InN (P6_3mc, #186), slip by 1/3[1-100] on (0001), glide set, 3% compressive strain normal to the slip plane, including the work done against the constant normal stress by LDA on r²SCAN geometries (remark: not checked against measurements) -> γ_usf with in-plane atomic positions held fixed and relaxation along the plane normal 1685 mJ/m², generalized stacking fault energy (GSFE) at the end of the slip path, relaxed only normal to the fault plane 97.5 mJ/m²
gaseous RuH2(PF3)4, name: dihydridotetrakis(trifluorophosphine)ruthenium by binary-encounter-Bethe (BEB) theory on Hartree-Fock orbitals with an ωB97M-V threshold (remark: not checked against measurements; Hartree-Fock's electronic state may differ from DFT's) -> electron-impact ionisation rate coefficient for Maxwellian electrons at kT = 2 eV 2.2e-16 m³/s, electron-impact ionisation rate coefficient for Maxwellian electrons at kT = 3 eV 2.1e-15 m³/s, electron-impact ionisation rate coefficient for Maxwellian electrons at kT = 5 eV 1.6e-14 m³/s, electron-impact ionisation rate coefficient for Maxwellian electrons at kT = 10 eV 1.1e-13 m³/s
Lu5Si3 (P63/mcm), r2SCAN structure by HSE06 + Boltzmann transport with a constant mean free path (remark: not checked against measurements) -> orbital contribution to the transverse MR ratio (3-axis avg., B·λ = 100 T·nm) 1.8 %, orbital contribution to the transverse MR ratio (3-axis avg., B·λ = 1000 T·nm) 38 %, ordinary (orbital) longitudinal magnetoresistance averaged over three axes at a field–mean-free-path product of 100 T nm 0.66 %, ordinary (orbital) longitudinal magnetoresistance averaged over three axes at a field–mean-free-path product of 1000 T nm 12 %
amorphous InGaZnO_x (In/Ga/Zn molar ratio 1/3/2), O atom (bonded to 1 In and 2 Ga at 1.90 to 2.07 Å), no defects, quench #7 by HSE06 on r²SCAN geometries (remark: such values missed their lab check; a learned potential made the glass) -> C_Q (e²qQ/h) of ¹⁷O 5.08 MHz
4H-SiC (P6_3mc, #186), phosphorus at the carbon position next to interstitial oxygen, 4H polytype, -1 charge state, C site with 4 Si neighbors at 1.89 Å by r²SCAN -> q_Bader(Si) for one atom 0.3 Å from the defect center 2.80 e, q_Bader(C) averaged over 2 atoms 1.9 Å from the defect center -2.70 e, q_Bader(C) for one atom 2.0 Å from the defect center -2.68 e, q_Bader(Si) averaged over 2 atoms 3.0 Å from the defect center 2.78 e, q_Bader(Si) for one atom 3.1 Å from the defect center 2.71 e, q_Bader(Si) averaged over 3 atoms 3.3 Å from the defect center 2.67 e
Cl on O's site in amorphous In-Ga oxide (In:Ga = 2:1) by HSE06 (remark: a learned potential made the glass; not checked against measurements; some sites trap no further electrons; some of its traps are shallow in r2SCAN, and may ionise in a larger cell) -> SD of the (+1/-1) CTL over sites 0.31 eV
wurtzite-type GaN with zinc substituted on 8.33% and silicon on 8.33% of the cation sites, (0001) film, -2% epitaxial strain, one Ga40Zn4Si4N48 SQS supercell, single-domain state by LDA (remark: the same calculation in r2SCAN+rVV10 missed its lab check) -> d33,f (clamped film, out-of-plane) 1.27 pm/V
reaction TiF4* + Si* → TiF3* + SiF* on Si-terminated C49-TiSi2(021) (axes a < c < b) by RPBE//rev-vdW-DF2 (remark: this method puts whole depositions too far uphill; the surface itself rearranges) -> ΔE_rxn (species adsorbed separately) -0.46 eV
Al substituting for Ni at the Σ9 (221)[1-10] symmetric tilt grain boundary in CsCl-type NiAl, one antisite atom per 0.74 nm² by r²SCAN (remark: not checked against measurements; the cut leaves faces that lie above the crystal's plain ones) -> embrittling potency per antisite atom in the Rice-Wang model, in the sign convention negative = embrittler and positive = cohesion enhancer, for the most stable site on either fracture surface -0.96 eV, change in the work of separation per unit area, antisite atom at its most stable site on either fracture surface -0.21 J/m2, ΔE_seg (free surface) for an antisite atom moving from a bulk NiAl substitutional site to its lowest-energy site on either fracture surface, negative if bound -2.18 eV
gas-phase reaction [GaH3]2 → 2 GaH3 by a collision-limit estimate on ωB97M(2)//PBE0-D3(BJ) (remark: not checked against measurements) -> log10(k∞,max/s⁻¹) at 200 °C 5.3, log10(k∞,max/s⁻¹) at 300 °C 7.2, log10(k∞,max/s⁻¹) at 400 °C 8.6
TiN(001)/monoclinic HfO2(010)/TiN(001) capacitor with excess oxygen (3.7 atoms/nm²), O atom (bonded to 4 Hf at 2.15 to 2.40 Å; 4.3 Å into the monoclinic HfO2(010) from the electrode's outer plane) in a stack by r²SCAN ΔSCF (remark: atoms' shifts narrowly missed their lab check; one small model of the interface; the oxide's binding energies are probably too high) -> XPS binding energy of O 1s with respect to the Fermi level, calibrated to a single experimental line 531.13 eV
SiICH3 adsorbed on Si-terminated Mo3Si(110) by rev-vdW-DF2 (remark: this method missed its lab check) -> formation energy ΔEf with respect to gaseous CH4, SiH4, HI and H2 -1.80 eV
Cu, cobalt-vacancy complex, in the lowest-lying minimum on its diffusion path by r²SCAN (remark: a rival form or path lies close; the same calculation in PBEsol missed its lab check) -> relaxation volume ΔV_rel -3.4 Å3
Al(CH2CHCH2)(C2H5)2(a) → Al(CH2CHCH2)(C2H5)(a) + C2H5(a), IrAl(110), Al/Ir termination by RPBE//rev-vdW-DF2 -> transition-state energy relative to the adsorbed reactant 0.08 eV, ETS − E(gas-phase reactant) -1.06 eV
an isolated pair of neutral Sc and Cr atoms, lowest electronic state found, classical scattering by the repulsive part of the potential, Cr striking Sc at rest, by laboratory energy by scalar-relativistic r²SCAN (remark: not checked against measurements) -> nuclear contribution to the stopping cross section at 216 eV 320 eV Å², nuclear contribution to the stopping cross section at 647 eV 582 eV Å², nuclear contribution to the stopping cross section at 2157 eV 1040 eV Å², nuclear contribution to the stopping cross section at 6470 eV 1500 eV Å²
amorphous InGaZnO_x (In/Ga/Zn molar ratio 4/2/3), O atom (bonded to 1 In, 1 Ga and 2 Zn; 3.32 Å from the defect) at an O vacancy (charge +2; the missing O was bonded to 1 In, 1 Ga and 1 Zn; nearest metals Zn at 2.0 Å, Ga at 2.5 Å, In at 2.5 Å, Zn at 3.2 Å and Ga at 3.6 Å) by r²SCAN (remark: not checked against measurements; a learned potential made the glass; without the cell's charged background, about 0.2 eV higher per unit of positive charge; with the core hole its sign may differ) -> initial-state oxygen 1s core-electron binding energy minus its mean value in the film without defects 0.63 eV, O 1s binding energy shift in the initial-state approximation, relative to the same atom without the defect 0.17 eV
gas-phase EI fragmentation pathway Al(SiH3)3 + e⁻ → [Al(SiH3)2]⁺ + SiH3 + 2e⁻ by CCSD(T)//ωB97X-D3(BJ) (remark: not checked against measurements) -> thermochemical threshold at 0 K 9.24 eV
surface reaction MoNCl3(ads) + H(ads) → MoNCl2(ads) + HCl(ads) on Mo/N-terminated β-Mo2N(001) by RPBE//rev-vdW-DF2 (remark: this method puts whole depositions too far uphill) -> ΔE_rxn (species adsorbed separately) 1.91 eV
gas-phase ion-pair formation e⁻ + BCl2(NMe2) → BCl2⁺ + NMe2⁻ + e⁻ by PBE0-D3(BJ)//ωB97X-D3(BJ) (remark: not checked against measurements) -> thermochemical threshold at 0 K 12.23 eV
gas-phase reaction Si(OCH3)3(CH2CH2CH3) + Si(CH3)(OSiH3)3 → Si(CH3)(OCH3)2(CH2CH2CH3) + Si(OCH3)(OSiH3)3, second reactant: a molecular model of a methyl; surface modeled: a low-k organosilicate by PBE0-D3(BJ)//ωB97X-D3(BJ) (remark: not checked against measurements) -> enthalpy of reaction at 298 K 5.7 kJ mol⁻¹
monoclinic HfO2, interstitial ruthenium, charge +3, spin 1/2, about Ci symmetry, nucleus: O with 3 Hf at 2.06 to 2.08 Å, 3.7 Å from the atom with the most spin, mean of 2 alike by HSE06 -> smallest-magnitude principal value of the ¹⁷O hyperfine tensor -0.19 MHz, ¹⁷O principal hyperfine coupling constant (middle by magnitude) -0.24 MHz, largest-magnitude principal value of the ¹⁷O hyperfine tensor -2.44 MHz, core-polarization contribution to the ¹⁷O isotropic hyperfine coupling constant 0.43 MHz
the reaction CH3N* → CH2N* + H* on Ru(10-11) by optB88-vdW//rev-vdW-DF2 (remark: the same calculation in rev-vdW-DF2 missed its lab check) -> transition-state energy relative to the adsorbed reactant 0.79 eV
amorphous InGaZnO_x (In/Ga/Zn molar ratio 10/1/1), O atom (neighbours Ga at 1.89 Å (which has 4 O), Zn at 2.17 Å (4 O), In at 2.18 Å (5 O), In at 2.32 Å (5 O); 2.42 Å from the defect) at an O vacancy (charge +2; the missing O was bonded to 2 In, 1 Ga and 1 Zn; nearest metals Zn at 1.9 Å, In at 2.3 Å, In at 2.5 Å, Ga at 2.5 Å and Ga at 3.6 Å) by r²SCAN with a full core hole (remark: such values missed their lab check; a learned potential made the glass) -> chemical shift of the O K absorption edge onset vs. the same atom with the defect absent 0.05 eV, ΔE_centroid (O K-edge XAS, relative to the same atom without the defect) -0.35 eV
SiO2 layer on the (111) surface of silicon, O vacancy (charge 0; 5.1 Å into the amorphous SiO2 from the interface; nearest its centre are Si at 1.3 Å, Si at 1.4 Å and O at 2.3 Å) in a stack by PBEsol on HSE06 geometries (remark: atoms' shifts narrowly missed their lab check; one small model of the interface) -> O 1s ΔBE due to the defect (initial state, single atom, r = 3.6 Å from the defect centre) 0.08 eV, defect-induced chemical shift of the silicon 2p binding energy (initial state, one atom, lower-valued of 2 environments at 3.7 Å from the defect centre) -0.07 eV, initial-state Si 2p core-level shift (CLS) in binding energy due to the defect for a single atom at 3.7 Å from its centre (higher in value of 2 inequivalent sites there) 0.01 eV, O 1s ΔBE due to the defect (initial state, single atom, r = 3.9 Å from the defect centre) -0.02 eV
gas-phase reaction Mo(iPr-amd)3 → Mo(iPr-amd)2 + iPr-amd, iPr-amd: N,N'-diisopropylacetamidinato by ωB97M-V//PBE0-D3(BJ) (remark: not checked against measurements) -> bond dissociation enthalpy at 298 K 391.3 kJ mol⁻¹, ΔrG (298 K, 1 bar) 317 kJ mol⁻¹, ΔrG (500 K, 1 bar) 266 kJ mol⁻¹, ΔrG (700 K, 1 bar) 215 kJ mol⁻¹
dried a-SiO2 substrate with strained Si exposed at the surface and free OH at 1.4 groups/nm², Si3H8 adsorbed, 1.45 nm² supercell by transition-state theory on ωB97M-V//r²SCAN+rVV10 (remark: not checked against measurements; one patch of a glass that a learned potential made; the slab has a lower form) -> Ea(molecular desorption, 250 °C) in the Arrhenius rate law 0.54 eV, log10 of the first-order rate constant for molecular desorption in s⁻¹ at 150 °C 10.6, log10 of the first-order rate constant for molecular desorption in s⁻¹ at 250 °C 11.9, log10 of the first-order rate constant for molecular desorption in s⁻¹ at 350 °C 12.7
Σ3 (11 11 -4)/(1 1 16) [1-10] asymmetric tilt GB in bcc W by r²SCAN (remark: not checked against measurements) -> ideal fracture energy referenced to plain, relaxed crystal surfaces 6.15 J/m2, ideal brittle fracture energy of the perfect lattice on the GB planes 8.06 J/m2
gas-phase reaction Ge(OMe)4 + H2S → Ge(OMe)3(SH) + MeOH by ωB97M-V//PBE0-D3(BJ) (remark: not checked against measurements; the barrier from the reactants' complex may be much higher) -> one-step activation enthalpy at 298 K relative to the separated reactants 72.7 kJ mol⁻¹, Δ‡G (one step, 298 K, 1 bar, from separated reactants) 121 kJ mol⁻¹, Δ‡G (one step, 500 K, 1 bar, from separated reactants) 152 kJ mol⁻¹, Δ‡G (one step, 700 K, 1 bar, from separated reactants) 183 kJ mol⁻¹
V_O near the a-Al2O3/a-SiO2 interface, distance to interface 2 = 5.4 Å, in a-Al2O3, Al coordination number 2 by TASK (remark: one site in one model; a metastable level in HSE06; the same calculation in HSE06 missed its lab check) -> Et − Ev (+1/0), a-Al2O3 3.12 eV
GeCl(NH2)⁻ + NH2 channel of dissociative attachment to GeCl(NH2)2 in the gas phase by r²SCAN-D4//ωB97X-D3(BJ) (remark: not checked against measurements) -> thermochemical threshold at 0 K 0.86 eV
OH-terminated a-WO3 (4.1 OH/nm²) as a model for tungsten native oxide, reaction Hf(NO3)4 → Hf(NO3)3* + NO3*, 1.46 nm² supercell by ωB97M-V//r²SCAN+rVV10 (remark: not checked against measurements; one patch of a glass that a learned potential made) -> reaction energy from the separated reactants to the adsorbed products, with the surface annealed -1.13 eV
bare Mo(110), C atom (bonded to H, 2 C and Co, and to Mo of the surface) of intact adsorbed CoCp2, coverage 0.89 per nm² by PBEsol ΔSCF on r²SCAN+rVV10 geometries (remark: its lab check passed, but had no case like this; partly dissociated, with a bond stretched by over 18%) -> Fermi-referenced C 1s XPS binding energy calibrated to a single measured peak 284.62 eV